When MnPdGa2 in No. 123 is calculated with r2SCAN meta-GGA (remark: doubtful: it includes the strain energy of another functional's geometry), the formation energy from the elements is -0.4 eV/atom.
We ran DFT-LDA on LaScPd2 in P4/mmm (remark: doubtful: it includes the strain energy of another functional's geometry) and found that its formation energy from the elements is -0.8 eV/atom.
When BeGeN2 in No. 33 is calculated with r²SCAN+rVV10, the formation energy from the elements is -0.8 eV/atom.
When CaNi2In2 in No. 12 is calculated with MS-PBEl (remark: doubtful: it includes the strain energy of another functional's geometry), the formation energy from the elements is -0.3 eV/atom.
We ran r2SCAN meta-GGA on Ti6C3O2 in No. 12 and found that its formation energy from the elements is -1.7 eV/atom.
We ran DFT-LDA on VPd in No. 123 (remark: doubtful: it includes the strain energy of another functional's geometry) and found that its formation energy from the elements is -0.2 eV/atom.
When CaRh2GaSi in I4mm is calculated with r²SCAN+D3(BJ), the formation energy from the elements is -0.9 eV/atom.
When NbPd2 in No. 139 is calculated with MACE-MPA-0 (machine-learned potential), the formation energy from the elements is -0.4 eV/atom.
We ran PET-MAD-S 1.6 (machine-learned potential) on Nb2Si in I4/mcm and found that its formation energy from the elements is -0.6 eV/atom.
When AuO in No. 15 is calculated with r2SCAN meta-GGA, the formation energy from the elements is -0.1 eV/atom.
When NbMo3Co4Si4 in No. 6 is calculated with DFT (PBEsol), the formation energy from the elements is -0.6 eV/atom.
We ran r2SCAN meta-GGA on Hf5W4 in No. 139 and found that its formation energy from the elements is 0.1 eV/atom.